Computed values

2H-MoSe$_2$ (space group P63/mmc) with Ta replacing 2% of the Mo atoms (3.2×10²⁰ cm⁻³), layered crystal in bulk form, neutral dopant superlattice, r2SCAN+rVV10 cell parameters of the undoped host, SOC excluded | r2SCAN on r2SCAN+rVV10 geometries (remark: the same calculation in HSE06 missed its lab check) | optical effective mass of the holes: 0.998 m_e | unscreened plasma energy: 0.668 eV
aqueous half-reaction [MoOCl2(OH)2(H2O)]⁻ + e⁻ ⇌ [MoCl2(OH)4]²⁻ | r2SCAN-D4/SMD//B3LYP-D4 with 12 explicit outer waters (remark: the method's mean absolute error on like measurements is 0.30 V) | standard reduction potential vs SHE: -0.62 V
hydroxylated monoclinic HfO$_2$(001) surface (7.6 bridging OH/nm²), surface Hf atom (bonded to 6 O, and to Cl of the adsorbate; 1.1 Å below the adsorbate-free surface's top heavy atom) beside the adsorbed product of the step O-H* + HfCl4 → O-HfCl3* + HCl, coverage = 0.95/nm2 | r2SCAN on r2SCAN+rVV10 geometries (remark: the product may have lower forms) | Bader charge of Hf (ground state): 2.62 e | Bader charge of Hf (with the core hole, counting its charge): 2.76 e
α-AlF3(11-20), reaction Al(CH3)2* + F* + CH4(g) → Al(CH3)3* + HF(g) at a top Al atom (originally bonded to 5 F), 1.39 nm² cell | r2SCAN+rVV10 (remark: not checked against measurements; a state may be metastable; includes a rearrangement of the surface) | reaction energy of the ligand's uptake: 2.67 eV
HCl/fluorinated rutile-GeO$_2$(110) (F_t 5.6 nm⁻², F_br 5.6 nm⁻²), adsorbed as the whole molecule, 0.93 per square nanometre | RPBE-D3//r2SCAN+rVV10 (remark: not checked against measurements; depends on the slab's thickness) | adsorption energy (negative if bound): -0.23 eV
amorphous InGaZnO$_4$, In atom (bonded to 6 O; 2.82 Å from the defect) at interstitial H (charge -1; as a hydroxyl; nearest metals Zn at 2.4 Å, Zn at 2.5 Å, Ga at 2.5 Å, Ga at 2.5 Å and In at 2.8 Å) | HSE06 on r2SCAN geometries (remark: such values missed their lab check, which had only other elements; a learned potential made the glass; metals trap two of the electrons, and in HSE06 such forms are almost never as stable as charge +1) | quadrupole coupling C_Q of ¹¹⁵In: 135 MHz
4H-carborundum, molybdenum-for-carbon substitution, 4H polytype, hexagonal C site, charge state +2, Mo relaxed off-center, resembling a vacancy-interstitial pair, free-carrier scattering neglected, directionally averaged | PBEsol (partly with r2SCAN force constants) + T-matrix and Boltzmann transport (remark: the same calculation in r2SCAN missed its lab check on dopants that give free carriers; the defect's scattering is probably a little low; from a small supercell, whose images affect the defect strongly) | threshold defect concentration (lowering the lattice thermal conductivity at 300 K by 10%): 1.6e+18 cm⁻³ | threshold defect concentration (lowering the lattice thermal conductivity at 300 K by 50%): 2.2e+19 cm⁻³
non-crystalline Al$_2$O$_3$ carrying 7.2 fluorine atoms per nm² of surface, N atom (bonded to 2 H and C, and to Al of the surface) of intact adsorbed aniline, coverage = 0.90/nm2 | r2SCAN ΔSCF on r2SCAN+rVV10 geometries (remark: its lab check passed, but had no case like this; one small patch, and a learned potential made the glass; the surface is metastable, as it has a lower form; a bond of the surface opens) | core-level N 1s binding energy (from the vacuum level of the adsorbate-free surface, calibrated to one measured line): 407.25 eV
Hf$_{0.5}$Zr$_{0.5}$O$_2$ (Pca2₁) doped with Ge at 6.25% of the cation sublattice, stress-free, one Hf$_{15}$Zr$_{15}$Ge$_2$O$_{64}$ SQS, monodomain, 1 = long axis, 3 = polarization direction with fluorite as the nonpolar reference | HSE (remark: not checked against measurements) | piezoelectric constant e33: -1.82 C/m² | piezoelectric constant e31: -3.01 C/m² | piezoelectric constant e32: -1.79 C/m² | piezoelectric constant e15: -0.62 C/m² | piezoelectric constant e24: 0.74 C/m²
Si substituting for Co at the coincidence interface of B20 CoSi(001) with TiN(001), one antisite atom per 0.77 nm², matched at 4:9 surface cells, rotated by 0°, TiN strained by -2.4% and -2.4% | r²SCAN (remark: not checked against measurements; an idealized interface, with no sites tried inside the TiN; the host has moments that may be an artifact; the interface was relaxed in a higher electronic state) | free-surface segregation energy from a substitutional site in bulk CoSi (negative if bound) (antisite atom on the CoSi fracture surface): -2.40 eV
alpha-quartz SiO2 [P3221], interstitial O next to interstitial O, charge -2, atom: Si with 5 O at 1.67 to 1.76 Å, 1.5 Å from the defect | HSE06 ΔSCF on r2SCAN geometries (remark: such values missed their lab check; the frozen core may make Si's shifts 10 to 20% too large) | core-level Si 2p binding-energy shift (relative to the perfect crystal): -2.59 eV
P42/nmc HfO$_2$ with 12.5 cation% Si layered plane by plane into adjacent cation planes normal to the polar phase's c-axis, relaxed lattice, Hf$_{28}$Si$_4$O$_{64}$ simulation cell | r²SCAN (remark: not checked against measurements; the tetragonal cell is distorted, and is tetragonal only on average) | shortest edge of the pseudocubic cell: 5.004 Å | middle edge of the pseudocubic cell: 5.005 Å | longest edge of the pseudocubic cell: 5.238 Å
clean Ru(0001) surface, reaction Ru(tmm)(CO)3 → Ru(tmm)(CO)2* + CO* (Ru(tmm)(CO)3 = tricarbonyl(trimethylenemethane)ruthenium) at a full inhibitor layer of hexanethiol (bound by HexSH → C6H13S* + ½ H2; 5.7 per nm²), less one molecule per cell,, slab cell with a surface area of 1.57 nm² | r2SCAN+rVV10 (remark: not checked against measurements; the inhibitors move aside, over an unknown barrier) | reaction energy (from the separated reactants to the adsorbed products): -1.12 eV
bixbyite indium sesquioxide, bismuth-for-indium substitution, Wyckoff position 24d, coordinated by 6 O at an average distance of 2.19 Å | r²SCAN | Bader charge of the Bi atom (defect charge +2): 2.54 e | Bader charge of the Bi atom (defect charge +1): 2.21 e | Bader charge of the Bi atom (defect charge 0): 1.97 e
amorphous oxide with a metal composition of In:Ga:Zn = 1:4:1, Zn atom (neighbours O at 1.92, 1.94, 2.03 and 2.40 Å; nearest metal Ga at 2.94 Å; 2.0 Å from the defect) at an O vacancy (charge +1; the missing O was bonded to 1 In, 2 Ga and 1 Zn; nearest metals Ga at 1.7 Å, Zn at 2.0 Å, Ga at 2.3 Å, In at 2.4 Å and Ga at 3.5 Å) | LAK on r2SCAN geometries (remark: not checked against measurements; a learned potential made the glass; the isotropic part lacks core polarization; this form is never the stable one in HSE06) | isotropic ⁶⁷Zn hyperfine coupling: 64.0 MHz | principal ⁶⁷Zn hyperfine value (smallest in size): 55.3 MHz | principal ⁶⁷Zn hyperfine value (middle in size): 56.3 MHz | principal ⁶⁷Zn hyperfine value (largest in size): 80.4 MHz
B at the Σ7 (321)[-111] symmetric tilt grain boundary in bcc W, interstitial, 5.32 solute atoms per nm² | PBEsol + SOC + Landauer transport (remark: the same calculation in r2SCAN missed its lab check on pure metals' clean boundaries; the solute changed the boundary's structure; may not be converged) | specific resistance added to the clean boundary's: 0.43 fΩ m² | specific resistance: 1.71 fΩ m² | mean electron reflection probability: 57.1 % | Landauer conductance per area: 0.3332 ×10¹⁵ S/m²
Si–Si bond cleavage in the silicon cluster model Si(OH)$_3$-SiH$_3$ by HF$_2$⁻ in the presence of NH$_4$⁺ in aqueous solution, 1 M pre-complexed etchant, +3 explicit H2O, associative route | LC-ωPBE-D3(BJ)/SMD//B3LYP-D4 (remark: this method missed its lab check) | Gibbs energy of the reactant complex relative to the separated reactants (25 °C): 14.1 kJ/mol | Gibbs energy of the first transition state relative to the separated reactants (Si-F forms, 25 °C): 44.9 kJ/mol | Gibbs energy of the first intermediate relative to the separated reactants (adduct, 25 °C): 31.1 kJ/mol | Gibbs energy of the second transition state relative to the separated reactants (Si-Si breaks, 25 °C): 80.0 kJ/mol | Gibbs energy of the second intermediate relative to the separated reactants (with the bond broken and a new group on the center, 25 °C): 63.9 kJ/mol | Gibbs energy of the third transition state relative to the separated reactants (Si-F forms and H transfer, 25 °C): 99.4 kJ/mol
reaction MoHCp(CO)3* → MoHCp(CO)2* + CO* on Mo(110) | harmonic transition-state theory on optB88-vdW//rev-vdW-DF2 (remark: the same calculation in rev-vdW-DF2 missed its lab check on barriers; it probably has a faster way to split) | log10 of the forward rate constant in s⁻¹ (200 °C): 12.4 | log10 of the forward rate constant in s⁻¹ (300 °C): 12.5 | log10 of the forward rate constant in s⁻¹ (400 °C): 12.5 | log10 of the backward rate constant in s⁻¹ (300 °C, per site at unit coverages): 6.1 | log10 of the reaction probability per collision from the gas (300 °C): 0.0
polar o-ZrO$_2$ co-doped with cation-site Nb (3.12%) and anion-site N (1.56%), stress-free, one Zr$_{31}$NbO$_{63}$N SQS, monodomain, 1 = long axis, 3 = polarization direction with fluorite as the nonpolar reference | GGA-PBEsol (remark: not checked against measurements) | piezoelectric constant e33: -1.54 C/m² | piezoelectric constant e31: -1.73 C/m² | piezoelectric constant e32: -1.89 C/m² | piezoelectric constant e15: -0.30 C/m² | piezoelectric constant e24: 0.82 C/m²
isolated slab with 6 metal-atom layers built from bulk ferroelectric Pca21 ZrO$_2$ in the (001) orientation, c-axis polarization, 27 Å² cell, 2 H$_2$O added to each surface, 1 H⁺ relocated from the positively poled to the negatively poled surface | r2SCAN+rVV10 (remark: not checked against measurements) | polar displacement in the film's middle as a share of the bulk's (along the bulk's direction): 108 % | polar displacement of the cations relative to the anions in the film's middle (in-plane magnitude): 0.005 Å | polar displacement of the cations relative to the anions in the film's middle (toward the positive face): 0.311 Å
clean Rh(111) surface, surface Rh atom (bonded to 9 Rh, and to O of the adsorbate; 0.1 Å above the adsorbate-free surface's top heavy atom; one of 2 alike) beside intact adsorbed acetone, coverage = 1.01/nm2 | RPBE ΔSCF on r2SCAN+rVV10 geometries | core-level Rh 3d5/2 binding energy (from the Fermi level, calibrated to one measured line): 306.96 eV | core-level Rh 3d5/2 binding-energy shift (relative to the substrate's own line): -0.26 eV
gaseous Sc(NH2)3, name: triamidoscandium | CCSD(T)//ωB97X-D3(BJ) (remark: not checked against measurements; the ion is at best metastable) | adiabatic electron affinity: 0.15 eV | anion vertical detachment energy: 0.43 eV
GaCl⁺ + F + 2e⁻ channel in electron ionization of gaseous GaFCl | CCSD(T)//ωB97X-D3(BJ) (remark: not checked against measurements) | thermochemical threshold energy at 0 K: 13.01 eV
BaCuAs [P63/mmc], r2SCAN structure | r²SCAN (remark: without dispersion, so weakly bound layers or chains may lie too far apart; its Fermi surface is small, so slight doping could change this greatly; it has a gap, or nearly one, in some functional, so may be no metal) | mean Fermi velocity: 3.47 ×10⁵ m/s
bare Ni(111) surface, ordered monolayer of the thiol C4H10S (R-SH → RS* + ½ H2, R = butyl), coverage 3.85 molecules nm⁻², 1 per surface cell | rev-vdW-DF2 | number of gauche bonds in the tails: 0 per cell | mean number of bonds to the surface: 3 per molecule | mean bond length from the molecule's S to the surface's Ni: 2.19 Å
Er-doped wurtzite AlN with Er on 4.17% of cation sites, zero stress, one Al$_{46}$Er$_2$N$_{48}$ special quasirandom structure (SQS) | HSE (remark: the same calculation in r2SCAN+rVV10 missed its lab check) | optical permittivity perpendicular to c: 4.24 | optical permittivity along c: 4.41
polar orthorhombic (Pca21) Hf0.5Zr0.5O2 with Ti on 6.25% of the cation sites, (111) film at +2% biaxial strain, one quasi-random Hf15Zr15Ti2O64 cell, uniform polarization reversal through the tetragonal structure | r²SCAN (remark: the same calculation in r2SCAN+rVV10 missed its lab check; real films switch at far lower fields) | intrinsic coercive field from the path's steepest slope (forward): 9.8 MV/cm | intrinsic coercive field from the path's steepest slope (backward): 8.8 MV/cm
AlN(10-10) with Al-NH$_2$ and N-H surface groups, one on each top Al and N atom, reaction N-H* + SiH(NMe2)3 → N-SiH(NMe2)2* + HNMe2 (first ligand exchange), lateral cell area of 0.93 nm² | ωB97M-V//r2SCAN+rVV10 (remark: not checked against measurements; other bonds change too) | reaction energy (from the separated reactants to the separated products): -0.38 eV | reaction energy (from the separated reactants to the adsorbed products, before desorption): -0.84 eV | desorption energy of the gaseous product: 0.45 eV
F⁻-induced Si–N bond scission in Si(NH$_2$)$_3$-NHSiH$_3$ (a cluster representing silicon nitride) in water, 3 additional explicit water molecules, 1 M etchant, associative mechanism | DLPNO-CCSD(T)/CBS//B3LYP-D4 plus ωB97M-V/SMD solvation (remark: this method missed its lab check) | Gibbs energy of the reactant complex relative to the separated reactants (25 °C): 27.4 kJ/mol | Gibbs energy of the first transition state relative to the separated reactants (Si-F forms, 25 °C): 74.9 kJ/mol | Gibbs energy of the first intermediate relative to the separated reactants (adduct, 25 °C): 51.0 kJ/mol | Gibbs energy of the second transition state relative to the separated reactants (H transfer, 25 °C): 80.4 kJ/mol | Gibbs energy of the second intermediate relative to the separated reactants (adduct, 25 °C): 76.1 kJ/mol | Gibbs energy of the third transition state relative to the separated reactants (Si-N breaks, 25 °C): 92.0 kJ/mol
the reaction CHNH* → CNH* + H* on Si-terminated C49-TiSi2(021) (axes a < c < b) | rev-vdW-DF2 (remark: not checked against measurements) | reaction energy (each species adsorbed separately): 0.23 eV
wurtzite AlN with Li on 2.08% of the cation sites and Ti on 4.17% of the cation sites, stress-free, one quasi-random Al45Ti2LiN48 cell | r²SCAN (remark: not checked against measurements) | lattice constant a: 3.121 Å | lattice constant c: 4.978 Å
SiO$_2$/Si(001) interface (model 3), Si dangling bond (backed by three Si, a model of the Pb1 centre) near the interface, 1.0 Å into the Si from interface 1, total charge +1, reaction: Si-H → bare Si + H in a nearby bond | HSE (remark: one path at one site in one model; this method missed its lab check) | energy of the transition state relative to the neutral passivated site alone and a hole at the valence edge of Si: 2.20 eV | energy of the final state relative to the neutral passivated site alone and a hole at the valence edge of Si: 1.68 eV